crystal	symmetry	system	functional	remark	result	lab value
AlLuS6Y2	R3, no. 146	fixed Y2ScAlS6 cell	optB88-vdW	-	calculated smallest direct gap 2.457 eV	-
NbNi2	Immm	-	PET-OMat-S (machine-learned potential)	-	bulk modulus 186 GPa	-
IrCu8	I4/mmm	-0.75% uniaxial strain along [110]	DFT-HSE06	-	volume 12 Å³/atom	-
AgFPbTe	P4/nmm, no. 129	-	DFT-HSE06	-	calculated band gap 1.5 eV	-
L12 TiPd3	Pm-3m	-0.75% biaxial strain in the (111) plane	DFT-HSE06	-	lowest optical phonon at the zone centre (negative if imaginary) 126.4 cm⁻¹	-
In4N2PSb	P3m1, no. 156	under biaxial strain of -3% in the (0001) plane	CHGNet 0.3.0 (machine-learned potential)	doubtful: it relaxed to a cell whose proportions differ from the given one's by over 8%	energy relative to the unstrained cell 6.658 meV/atom; mean in-plane stress, positive in tension -1.756 GPa	-
GaKTe2	I-42d, no. 122	-	PET-OMat-S+D3(BJ) (machine-learned potential)	-	formation energy -0.6 eV/atom	-
RhSn2	Fm-3m, no. 225	-	PET-OMAD-S (machine-learned potential)	-	formation energy -0.5 eV/atom	-
WC-type zirconium monosulfide	-	under biaxial strain of -1% in the (10-10) plane	GFN1-xTB (tight binding)	-	calculated band gap 0.0 eV	unstrained ZrS (NaCl type, Fm-3m): band gap = 0 eV (a metal, no gap)
Pb2S3Se3Zr	P3m1, no. 156	-	r²SCAN+D3(BJ)	-	density 6.059 g/cm³; mean distance to the nearest neighbour 2.702 Å; lattice constant a 3.830 Å; lattice constant c 18.09 Å; mean distance from the Pb site to its 6 nearest neighbours 2.761 Å	-
delafossite CuAlO2	R-3m	+3% biaxial strain in the (10-10) plane, other dimensions held	DFT-PBEsol	-	energy relative to the unstrained cell 26.42 meV/atom; mean in-plane stress, positive in tension 13.56 GPa	-
Cs2TlVSe4	I-42m	-	PBEsol+U	doubtful	hole mass (harmonic mean over directions) 1.501 m_e	-